Computed values

compound & space group & functional & remark & result \\
\hline
GaFeTa$_{2}$O$_{8}$ & No. 8 & r2SCAN & - & hole effective mass (harmonic mean over directions) 2.953 mₑ; highest spin magnetic moment among all atomic sites 4.145 Bohr magnetons \\
CoAu$_{3}$C$_{6}$N$_{6}$ & No. 162 & PBEsol+U & - & hole effective mass (harmonic mean over directions) 0.921 mₑ \\
C$_{6}$H$_{10}$N$_{4}$O & No. 2 & HSE06+D3 & doubtful & hole effective mass (harmonic mean over directions) 5.352 mₑ \\
Rb$_{2}$GeBr$_{2}$I$_{2}$ & No. 139 & AM05 & - & hole effective mass (harmonic mean over directions) 0.172 mₑ \\